Simulation summary

| Crystal | Space group | Functional | Effective mass of electrons [mₑ] |
|---|---|---|---|
| PuHg2F8 | C2, no. 5 | r²SCAN | 27.00 |